crystal  space group  system  theory  remark  result
BeZnSi₂As₄  I-4  -  r²SCAN  -  formation energy -0.28 eV/atom
Zn₂PN₃  Cmc2₁  -  r²SCAN  -  density 5.40 g/cm³; energy above competing phases -202 meV/atom; cohesive energy 4.00 eV/atom
Ag₄HfTe₄  I-42m  -  PBEsol, with HSE06's band energies  -  acoustic phonons' share of the holes' resistance, to the nearest 5% 0.00 %; momentum relaxation time of holes 46 fs; hole mobility along c, where the crystal is tetragonal, trigonal or hexagonal 87 cm²/(V s); hole mobility from full matrix elements, along the best axis 110 cm²/(V s); size of the Seebeck coefficient with 10¹⁸ holes per cm³, by that model 470 μV/K; holes' density-of-states mass on HSE06's bands 1.15 mₑ
layered hexagonal MgMoN₂  -  -  Boltzmann equation in r2SCAN  -  share of the lattice thermal conductivity that is tunnelling between modes at 300 K by the Boltzmann equation in r2SCAN 0.25 %; ratio of the best direction's lattice thermal conductivity to the worst's at 300 K by the Boltzmann equation in r2SCAN 2.20; lattice thermal conductivity in its worst direction at 300 K by the Boltzmann equation in r2SCAN 30.53 W/(m K); mean width of the phonons, as a share of their frequency, in r2SCAN at 300 K 0.4 %; mean lattice thermal conductivity in r2SCAN at 300 K 55.02 W/(m K)
TbInO3  P63cm  -  HSE06  4f levels left out  calculated least direct gap 3.82 eV
Sr₂Cu₂CoO₂Se₂  I4/mmm  gap: HSE06, wavelength: 193, thickness: 500  r2SCAN+rVV10 with independent particles and HSE06's gap  -  spread of the onset of absorption between polarisations 0.41 eV; absorption coefficient at 193 nm 81.84 per μm; limiting solar efficiency of a film 500 nm thick 13.7 %; electronic permittivity by independent particles 6.34
Li₂Ca₂Cu₁₅  R-3m  -  r2SCAN, from the optical spectrum  -  plasma energy of the free electrons 5.45 eV
CdSiN₂  I-42d  -  r²SCAN  -  volume 11.8 Å³/atom
orthorhombic perovskite HoGaO₃  -  -  r²SCAN  4f moments left out  net magnetic moment 0.00 μB/atom
Sn2TeS  P21/m  -  r2SCAN+rVV10  -  volume 28.7 Å³/atom
ThFe₄Al₈  I4/mmm  -  r²SCAN  -  net magnetic moment 0.00 μB/atom
Sr₃GaN₃  P6₃/m  -  r2SCAN+rVV10  -  shear modulus 43 GPa; Young's modulus 107 GPa
Bi₂MgMnO₆  R3  temperature: 300, grain: 50, mass of: Bi, mass: 138.9  Boltzmann equation in r2SCAN+U, with Bi's mass set to 138.9  -  mean width of the phonons, as a share of their frequency, at 300 K by the Boltzmann equation in r2SCAN+U, with one element's mass changed 3.87 %; share of the lattice thermal conductivity that is tunnelling between modes at 300 K by the Boltzmann equation in r2SCAN+U, with one element's mass changed 12.34 %; share of the heat-carrying phonons' scattering that is by four-phonon collisions at 300 K by the Boltzmann equation in r2SCAN+U, with one element's mass changed 9.8 %; free path beyond which half of the heat is carried at 300 K by the Boltzmann equation in r2SCAN+U, with one element's mass changed 61.9 nm
CaMnO3  R-3  -  r2SCAN+U  -  density 4.12 g/cm³; energy above competing phases 52 meV/atom
Mn₂Au₅  C2/m  (001) surface plane  r²SCAN  -  work function 4.83 eV
LiBe₂GaTe₄  I-42m  -  a learned potential, harmonic, on a structure that the potential relaxed and DFT didn't  -  lowest optical phonon at Γ (negative if imaginary) by a learned potential 74 cm⁻¹; highest phonon at Γ without the LO shift by a learned potential 481 cm⁻¹; lowest phonon among the waves that double the cell (negative if imaginary) by a learned potential 50 cm⁻¹; most imaginary phonon (negative, or 0 if there is none) by a learned potential 0 cm⁻¹; top of the phonon spectrum by a learned potential 493 cm⁻¹; mean phonon frequency by a learned potential 231 cm⁻¹
Zr₂(PO₄)₂(SeO₄)  Pc  -  DD-RSH-CAM with spin-orbit coupling  -  calculated excess of the least direct gap over the band gap by DD-RSH-CAM 0.00 eV
La₃SnC  Pm-3m  -  the Boltzmann equation for a metal (on r2SCAN's electron-phonon coupling, with PBEsol's spin-orbit correction)  -  mean free path of electrons at 300 K 3.0 nm; phonon-limited resistivity at 300 K 91.15 μΩ cm; resistivity at 300 K of a square wire 8 nm wide in r2SCAN, with any correction for spin-orbit coupling 115.6 μΩ cm; Drude lifetime of the electrons at 300 K in r2SCAN, with any correction for spin-orbit coupling 6.1 fs; ratio of the highest to the lowest resistivity by direction in r2SCAN, with any correction for spin-orbit coupling 1.00; phonon-limited resistivity at 300 K along the best direction in r2SCAN, with any correction for spin-orbit coupling 91.15 μΩ cm
PtZn₃  I4/mmm  (110) surface plane  r²SCAN  -  surface energy 1.36 J/m2
Co₂(CO₃)(OH)₂  P2₁/c  -  r2SCAN+U  -  density 3.96 g/cm³; energy above competing phases -11 meV/atom
In2Ti2O7  C2/m  gap: HSE06, wavelength: 589, thickness: 500  r2SCAN with independent particles and HSE06's gap, where absorption reaches 1 per μm  -  photon energy at which absorption reaches 1 per μm 5.00 eV
stannite Cu2HgGeS4  I-42m  (101) surface  r²SCAN  -  surface energy 0.45 J/m2
Sc6Sb5Te  C2/m  (10-1) surface  r2SCAN+rVV10  -  surface energy 0.70 J/m2
Sr₂Sc₂Ge₂O  I4/mmm  -  r²SCAN  -  free path beyond which half of the heat is carried at 300 K by the Boltzmann equation in r2SCAN 35.9 nm; share of the heat-carrying phonons' scattering that is by four-phonon collisions at 300 K by the Boltzmann equation in r2SCAN 7.6 %
TiS  P-6m2  -  r2SCAN, from the Fermi surface  -  mean plasma frequency 1.32 eV
Zr5AlSb3  P63/mcm  -  the Boltzmann equation for a metal (r2SCAN, scaled by Ziman's formula, with PBEsol's spin-orbit correction)  -  phonon-limited resistivity at 77 K by Ziman's formula in r2SCAN, with any correction for spin-orbit coupling 10.89 μΩ cm
Ba₅Te₃I₃  C2/m  (101) surface plane  r²SCAN  -  work function 2.07 eV
Sc₃MgO  Pm-3m  -  r²SCAN  -  phonon-limited resistivity at 300 K along the best direction in r2SCAN, with any correction for spin-orbit coupling 27.90 μΩ cm
W₄Co₂C  Fd-3m  -  r²SCAN  -  formation energy 0.00 eV/atom
CdSiSb2  I-42d  temperature: 300  PBEsol  -  lattice thermal conductivity along c at 300 K by the Boltzmann equation in PBEsol 4.96 W/(m K)
Sr(SH)I  Pnma  -  the Bethe-Salpeter equation for an X-ray absorption spectrum (on r2SCAN's bands)  -  cross-section at the first peak of the S K edge by the Bethe-Salpeter equation 0.21 Mb
ordered Mg₀.₅Cd₀.₅Te₀.₂₅Se₀.₇₅  P-4m2  -  r2SCAN+rVV10  -  density 4.63 g/cm³; energy above competing phases 27 meV/atom; cohesive energy 3.13 eV/atom